Formula & Symmetry & Functional & Result \\
\hline
ordered Cs$_{0.25}$Rb$_{0.25}$K$_{0.5}$Cl & P2/m & GGA-PBEsol & shear modulus (Hill average) 8.50 GPa; Young's modulus (Hill average) 21.83 GPa; median energy of the optical transitions 10.12 eV; Poisson's ratio (Hill average) 0.284; longitudinal speed of sound in a polycrystal 3.254 km/s \\
BaSiV$_2$O$_8$ & P$\bar{3}$m1 & r²SCAN & shear modulus (Hill average) 49.03 GPa; Young's modulus (Hill average) 124.0 GPa; elastic constant C11 204.0 GPa; elastic constant C12 95.77 GPa; elastic constant C13 41.36 GPa \\